Simulation summary

reaction MoH2Cp2* → MoHCp2* + H* on Mo(110) precovered with 11.4 H per nm², periodic surface cell of 1.75 square nanometres by r2SCAN+rVV10//rev-vdW-DF2 (remark: the same calculation in rev-vdW-DF2 missed its lab check on clean surfaces' barriers; an adsorbate's ring lies on the surface, and has nearly left its metal; an adsorbed state may be short-lived) → forward barrier E_a,fwd, referenced to the adsorbed reactant 0.16 eV
(0001) surface of β-Si₃N₄ with NH₂ and NH coverages of 6.0 and 6.0 nm⁻², intact adsorbed Ti(OMe)4, θ = 0.67 nm⁻² by r2SCAN on r2SCAN+rVV10 geometries → adsorbate-induced vacuum level shift relative to the adsorbate-free surface 0.24 eV
isolated slab with 6 metal-atom layers built from bulk ferroelectric Pca21 ZrO₂ in the (100) orientation, polar axis c, 1×2 cell, bare, 1 Y for Zr and 1 interstitial H per 51 Å² cell, dopants in the second cation layer by LDA on r2SCAN+rVV10 geometries (remark: the same calculation in r2SCAN+rVV10 missed its lab check; the doped film is only metastable; includes a move of the H to the surface; the doped film is only metastable with the dopants in the middle) → segregation energy of Y dopants from mid-film sites (negative if energetically favourable) -0.977 eV per Y
bare WC(0001), ending in W, ordered monolayer of the phosphonic acid C6H7O3P (R-PO(OH)2 → RPO3H* + ½ H2, R = phenyl), surface density 4.55 molecules per nm², 2 in each cell by optB88-vdW on rev-vdW-DF2 geometries (remark: this kind of calculation missed its lab check; such changes were mostly too negative; noisy by about 0.05 eV) → overlayer-induced change in work function ΔW -2.90 eV